First-principles data

We ran DFT (PBEsol) on the (010) Bi2CsPb2Rb surface (Imm2, orthorhombic) (10.5 Å film) and found that its ionization potential is 3.45 eV.
When the (101) surface of ZrGeO4 (I41/a) (8.8 Å film) is calculated with DFT (LDA), the ionization potential is 6.24 eV.
When the (11-20) CaFNSr surface (R3m, rhombohedral) (10.8 Å film) is calculated with r²SCAN+SOC, the ionization potential is 2.70 eV.
When the (010) AgITe surface (C2/m, monoclinic) (4.2 Å film) is calculated with hybrid DFT (HSE06), the ionization potential is 5.66 eV.